Calculated properties

We ran PBE on a neutral tantalum vacancy in TaC (space group I4/mmm, tetragonal) (under -1.6% of biaxial strain in the (001) plane, 32-atom cell, C-rich) and found that its formation energy is 2.5 eV.
When a neutral carbon vacancy (site 1 of 2) in ordered Si2.5Ge0.5C2 (space group Cm, monoclinic) (30-atom cell, from the pure elements) is calculated with PBEsol (remark: doubtful: it relaxed to a cell whose proportions differ from the given one's by over 8%), the formation energy is 2.1 eV.
We ran revPBE on a neutral Hf vacancy in HfZr3O8 (space group P-4m2) (48-atom cell, from the pure elements) (remark: doubtful: it includes the strain energy of another functional's geometry) and found that its formation energy is 15.6 eV.
When a neutral oxygen vacancy in a sheet of IrO2 (36-atom cell, O-rich) is calculated with PBEsol, the formation energy is 2.5 eV.